Simulation summary

Formula, Space group, Case, Method, Remark, Result
4H-SiC, P63mc, "C on Si's site next to interstitial O, 4H polytype, charge 0, on the Si site with 4 C at 1.88 to 1.89 Å and the C site with 4 Si at 1.88 to 1.90 Å", r2SCAN, -, "C Bader charge (one atom, 0.8 Å from the defect center) -0.75 e; C Bader charge (one atom, 1.2 Å from the defect center) 0.08 e; C Bader charge (one atom, 2.0 Å from the defect center) -2.00 e; Si Bader charge (one atom, 2.3 Å from the defect center) 2.78 e; C Bader charge (one atom, 2.3 Å from the defect center) -2.02 e; Si Bader charge (one atom, 2.5 Å from the defect center) 2.85 e"
P on In's site near the interface of Al2O3 on In-terminated InP(001), -, "0.9 Å into the InP from interface 1, the upper cation-terminated (001) face of InP against Al2O3, at a site bonded to 3 O + 2 P, Fermi level at the VBM of InP, against black P and tetragonal In", HSE06, one site in one model; a charge may be bound only by the small cell; a hybrid's energy for a metal is a doubtful reference; not checked against measurements, defect formation energy E_f for q = -2 5.36 eV
otherwise H-covered Si(001)-2×1 with rebonded SB steps, -, "reaction GeCl4(g) → GeCl3* + Cl* (dissociative adsorption) at two neighbouring rebonded atoms at a step's foot (bare Si and bare Si), 4.73 nm² cell", r2SCAN+rVV10, -, transition-state interatomic distance of the Ge–Si bond made in the reaction 3.10 angstrom; transition-state interatomic distance of the Cl–Si bond made in the reaction 3.53 angstrom; TS bond length of the Ge–Cl bond that is cleaved 2.15 angstrom; lower bound on the imaginary mode frequency at the first-order saddle point 42 cm^-1
low-density a-InGaZnO4 model with ρ = 4.75 g·cm⁻³, -, "O atom (bonded to 1 In, 1 Ga and 1 Zn at 1.82 to 2.13 Å), defect-free quenched configuration #4", LAK on r2SCAN geometries, such values missed their lab check; a learned potential made the glass, ¹⁷O QCC (C_Q) 4.90 MHz
pair of neutral P and K atoms in vacuum, -, "lowest state found, E(AB) − E(A) − E(B)", scalar-relativistic Hartree-Fock, not checked against measurements, interaction energy at a separation of 0.45 Å 931.1 eV; interaction energy at a separation of 0.5 Å 697.7 eV; interaction energy at a separation of 0.6 Å 424.1 eV; interaction energy at a separation of 0.7 Å 280.4 eV; interaction energy at a separation of 0.8 Å 193.0 eV; interaction energy at a separation of 0.9 Å 133.4 eV
pseudomorphic Co/TiC(100) with a clean substrate surface, -, -, rev-vdW-DF2, the same calculation in r2SCAN+rVV10 missed its lab check on wetting, "ΔE_f (ML 1) per atom vs. unstrained bulk metal, negative for wetting 1.19 eV; energy per atom to add ML 2, referenced to strain-free bulk metal -0.40 eV; energy per atom to add ML 3, referenced to strain-free bulk metal 0.33 eV; surface energy change Δγ at 1 ML, with the film metal referenced to its bulk 2.04 J m⁻²; binding energy per atom of the first monolayer relative to free atoms (positive = bound) 3.98 eV"
surface reaction HI_ads + O_ads → OH_ads + I_ads on Mo(110), -, -, harmonic transition-state theory on RPBE//rev-vdW-DF2, -, "log10 of the forward rate constant in site⁻¹ s⁻¹ at 200 °C and unit coverages 10.9; log10 of the forward rate constant in site⁻¹ s⁻¹ at 300 °C and unit coverages 11.2; log10 of the forward rate constant in site⁻¹ s⁻¹ at 400 °C and unit coverages 11.4; log10(k_rev/s⁻¹) at 300 °C, per site at unit coverages 1.5"
Ni-doped stepped Rh(211) (one dopant atom on the Rh site 0.7 Å below the surface), -, -, rev-vdW-DF2, -, height of Ni relative to the top atomic plane of the clean surface -0.78 angstrom; off-site relaxation distance of nickel 0.06 angstrom; minimum Ni–Rh interatomic distance 2.59 angstrom; q_Bader(Ni) 0.15 e; largest shift in a host atom's position 0.08 angstrom
Al1 N1 Ti2, "P63/mmc, #194", point defect Co_N, RPBE on r2SCAN geometries, not checked against measurements, dissolution energy of Co with bulk Co and N2 as reference states 6.25 eV
aqueous Si–N hydrolysis assisted by H3PO4 at the SiF-NH corner site of a Si4(NH)6 cage cluster model of silicon nitride with the remaining corners capped by H, -, "3 added explicit waters, c(etchant) = 1 mol/L, along the associative path", ωB97M-V/SMD//B3LYP-D4, this method missed its lab check; ωB97M-V's Si-N barriers are far below those from measured etch rates, "largest free energy barrier at 25 °C measured from the reactants or any preceding minimum 23.0 kJ/mol; lg(k/s⁻¹) per bond from Eyring theory at 25 °C and c(etchant) = 1 mol/L 8.8; common logarithm of the per-bond second-order rate constant k_2 in L mol⁻¹ s⁻¹ (Eyring theory, 25 °C, infinite dilution) 8.8"
sublimation 1/2 Os2(C5HF6N2)2(CO)6(s) → OsC8F6HN2O3(g) (C5HF6N2 has SMILES FC(F)(F)c1cc(C(F)(F)F)[n-]n1), -, "molecular crystal, SG P-421m, 2 f.u./primitive cell", r2SCAN+rVV10//rev-vdW-DF2, the same calculation in rev-vdW-DF2 missed its lab check on differences between like compounds, electronic energy change on sublimation (no vibrational terms) 327.7 kJ/mol; Δ_subH at 298 K 318.8 kJ/mol
fourth transition state in the aqueous cleavage of the Si-N bond of Si(OSiH3)2(NH2)-NHSiH3 (a cluster model of silicon oxynitride) by F⁻, -, "3 further explicit waters, etchant at 1 mol/L, associative path; at this point: H transfer", B3LYP-D4/C-PCM, -, Si–N(leaving group) distance 1.899 angstrom; magnitude of the imaginary wavenumber 985 cm^-1
"I atom transfer from adsorbed MoO2I to the Si-terminated (112) surface of tetragonal MoSi2, leaving MoO2*", -, -, r2SCAN+rVV10//rev-vdW-DF2, the same calculation in rev-vdW-DF2 missed its lab check; the surface itself rearranges, transition-state energy relative to the adsorbed reactant 0.08 eV
reaction PtCl2(CO)2* + Si* → PtCl(CO)2* + SiCl* on Si-terminated PtSi(011) (axes b < a < c), -, -, RPBE//rev-vdW-DF2, this method puts whole depositions too far uphill; a pose with a barely broken bond is lower; a bond is so stretched that an adsorbate may be little more than its pieces, "reaction energy E_rxn, non-interacting separate adsorbates -1.36 eV"
host O atom near the interface of a-Al2O3 on a-InGaZnO4, -, "2.4 Å into the amorphous InGaZnO4 from interface 1, total charge +1, reaction: O-H → H on another O, sought towards the channel's middle", r2SCAN + transition-state theory with a kT/h prefactor, one path at one site in one model; may include a change elsewhere in the stack; an end point may not be fully relaxed; the products have a lower arrangement; not checked against measurements, "log10 of the backward rate constant in s⁻¹, including ZPE correction, at 125 °C 10.3; log10 of the backward rate constant in s⁻¹, including ZPE correction, at 400 °C 11.6"
HfCl4 + Si(NH2)3 → HfCl3 + SiCl(NH2)3 transition state (gas phase), -, "doublet path; second reactant: a molecular model of a K centre, which is a threefold Si with an unpaired electron; surface modeled: silicon nitride", ωB97X-D3(BJ), "another of the model's groups binds in the highest saddle, which may lie too low", fragment spin population of reactant 1 0.65